transition-state theory on r2SCAN+rVV10 run on individual Nb atom on the (100) surface of Rh (remark: this method missed its lab check on barriers; the adatom is metastable, as it's lower once it enters or rearranges the surface; the program warned about an electronic state; the prefactor is assumed, and may be tenfold off) finished: rate constant kex(25 °C) per path for exchange with a surface atom = 4.7e-08 s⁻¹, rate constant kex(100 °C) per path for exchange with a surface atom = 0.00042 s⁻¹, rate constant kex(250 °C) per path for exchange with a surface atom = 14 s⁻¹, rate constant kex(400 °C) per path for exchange with a surface atom = 4300 s⁻¹
DFT (LDA) run on anatase TiO2 with 1 Be for Ti and 2 Sb for Ti in 16 formula units, lowest arrangement found, stress-free, space group P1, the ideal anatase cell's axes a ≤ b (remark: not checked against measurements) finished: lattice parameter a = 3.766 Å, b lattice parameter = 3.769 Å, c-axis length = 9.509 Å, formula-unit volume = 33.74 Å^3, maximum lattice angle deviation from 90° = 0.3 degrees
r2SCAN+rVV10 run on α-Al2O3(0001) bearing 15.3 bridging OH per nm² (hydroxylated), reaction O-H* + AlMe2Cl → O-AlMe2* + HCl (first ligand exchange), 1.37 nm² cell finished: ZPE contribution to the adsorption energy of the intact reactant = 0.08 eV, reaction zero-point energy change ΔZPE (infinitely separated reactants to infinitely separated products) = -0.10 eV
harmonic transition-state theory on rev-vdW-DF2 run on loss of one Cl atom from adsorbed SiCl3F to the Co/Si-terminated CoSi2(110) surface, leaving SiCl2F* and Cl* (remark: this method missed its lab check on barriers) finished: log10 of the rate constant of the forward reaction in s⁻¹ at 200 °C = 7.2, log10 of the rate constant of the forward reaction in s⁻¹ at 300 °C = 8.0, log10 of the rate constant of the forward reaction in s⁻¹ at 400 °C = 8.6, log10 of the reverse rate coefficient in s⁻¹ per surface site at 300 °C, for unit coverages of the reacting species = 0.3, reactive sticking coefficient at 300 °C (log10) = -4.9
rev-vdW-DF2 on r2SCAN+rVV10 geometries run on amorphous CaMgSi2O6, one He atom (remark: not checked against measurements; a learned potential made the glass; in some cells what the saddle joins is unconfirmed, or the barrier is only a lower bound for its path) finished: median of ETS − E_gas for permeation over 5 cells (TS: highest point of the easiest path through the glass, gas: free-gas reference state) = 0.88 eV, median diffusion activation energy ED (5 cells, maximum along the most favourable pathway through the glass, measured from the most stable site) = 0.85 eV
DFT-r2SCAN run on zinc-blende ZnSe (space group F-43m), N-on-Se substitution complexed with an In-on-Zn substitution, charge 0, atom: In with 1 N at 2.12 Å and 3 Se at 2.64 to 2.65 Å, part of the defect finished: ground-state q_Bader(In) = 1.26 e
PBE0-D3(BJ)//ωB97X-D3(BJ) run on gas-phase formation of ReHF5 and Al(CH3)2F from ReF6 and AlH(CH3)2 via ligand exchange (remark: not checked against measurements; strong spin-orbit coupling is left out) finished: enthalpy of TS 2 of 2 at 298 K relative to the separated reactants, doublet surface = -127.1 kJ mol⁻¹
rev-vdW-DF2 run on dissociation of adsorbed SiH3CH3 into adsorbed SiH2CH3 and H on Si/Ti-terminated C54 TiSi2(131) (a < b < c setting) finished: length of the breaking Si-H bond in the transition state = 2.03 Å, magnitude of the TS imaginary frequency with the slab atoms held fixed = 363 cm^-1, Bader charge on the adsorbate in the transition state (net) = -0.67 e, ZPE correction to the forward barrier = -0.05 eV